Q: What does RPA@PBEsol//r2SCAN+rVV10 give for the reaction HCl(g) → HCl(surface, split or whole) on hydroxylated m-HfO₂(1̄11) with singly coordinated and bridging OH at 2.3 and 2.3 per nm² respectively, after HCl adsorption of 0.8 per nm² (1.31 nm² surface cell) (remark: not checked against measurements)?
A: The mean reaction energy between zero coverage and this coverage is -1.77 eV.

Task: estimate the RPBE//r2SCAN+rVV10 result for the reaction O(surface) + 2 HCl(g) → 2 Cl(surface) + H2O(g) on initially bare, fully dehydroxylated (siloxane-bridged) α-quartz SiO₂(0001) after loss of 2.8 O/nm² and uptake of 2 Cl per O lost (1.44 nm² surface cell) (remark: not checked against measurements; a rebuilt layer, which a real surface needn't reach).
Answer: mean reaction energy between zero coverage and this coverage 0.38 eV and coverage-averaged reaction energy, 1.4 nm⁻² → this coverage 0.44 eV

Q: What does rev-vdW-DF2//r2SCAN+rVV10 give for the reaction 1/2 Cl2(g) → Cl(surface) on Cl/Si(100), coverage 5.1 Cl nm⁻², adsorbed on the clean p(2×2) buckled-dimer reconstruction (1.18 nm² surface cell) (remark: r2SCAN+rVV10 missed its lab check on metals)?
A: The mean reaction energy between zero coverage and this coverage is -2.61 eV and the coverage-averaged reaction energy, 3.4 nm⁻² → this coverage is -2.64 eV.

Task: estimate the rev-vdW-DF2//r2SCAN+rVV10 result for the reaction S(g) → S(surface) on clean Al(111) surface after uptake of 1.2 S atoms/nm² (0.83 nm² surface cell) (remark: r2SCAN+rVV10 missed its lab check).
Answer: mean reaction energy between zero coverage and this coverage -5.06 eV

Task: estimate the HSE06//r2SCAN+rVV10 result for the reaction HCl(g) → HCl(surface, split or whole) on hydroxylated α-Al₂O₃(0001) with 15.3 bridging OH/nm², after adsorption of 1.5 HCl/nm² (1.37 nm² surface cell) (remark: not checked against measurements).
Answer: mean reaction energy between zero coverage and this coverage -0.70 eV and coverage-averaged reaction energy, 0.7 nm⁻² → this coverage -0.58 eV

Q: What does HSE06//r2SCAN+rVV10 give for the reaction Cl(g) → Cl(surface) on InP (110) surface, bare before adsorption, with 16.3 × 10¹⁴ Cl atoms/cm² adsorbed (1.47 nm² surface cell) (remark: r2SCAN+rVV10 missed its lab check on metals; a rebuilt layer, which a real surface needn't reach)?
A: The mean reaction energy between zero coverage and this coverage is -2.65 eV.

Task: estimate the HSE06//r2SCAN+rVV10 result for the reaction HF(g) → HF(surface, split or whole) on 2×1-reconstructed Si₀.₅Ge₀.₅(100) surface, one H on each dimer atom, after it has adsorbed 2.4 HF per nm² (1.23 nm² surface cell) (remark: r2SCAN+rVV10 missed its lab check on metals; a rebuilt layer, which a real surface needn't reach; one random arrangement of the alloy).
Answer: mean reaction energy between zero coverage and this coverage -1.20 eV and coverage-averaged reaction energy, 1.6 nm⁻² → this coverage -1.51 eV

Task: estimate the HSE06//r2SCAN+rVV10 result for the reaction HF(g) → HF(surface, split or whole) on AlN(10-10), with one NH2 on each top Al and one H on each top N, after adsorbing 8.6 HF per nm² (0.93 nm² surface cell) (remark: not checked against measurements; a rebuilt layer, which a real surface needn't reach).
Answer: mean reaction energy between zero coverage and this coverage -1.62 eV and coverage-averaged reaction energy, 6.5 nm⁻² → this coverage -1.96 eV

Task: estimate the HSE06//r2SCAN+rVV10 result for the reaction NH2(surface) + HCl(g) → Cl(surface) + NH3(g) on β-Si₃N₄(0001) (6.0 NH₂/nm², 6.0 NH/nm²) after Cl substitution of 6.0 NH₂/nm² (1.50 nm² surface cell) (remark: not checked against measurements).
Answer: mean reaction energy between zero coverage and this coverage -0.34 eV and coverage-averaged reaction energy, 4.0 nm⁻² → this coverage -0.22 eV

Task: estimate the rev-vdW-DF2//r2SCAN+rVV10 result for the reaction OH(surface) + HF(g) → F(surface) + H2O(g) on hydroxylated monoclinic ZrO2(-111), with 4.5 bridging OH per nm², after replacing 0.8 OH per nm² by F (1.33 nm² cell) (remark: not checked against measurements).
Answer: mean reaction energy between zero coverage and this coverage -0.55 eV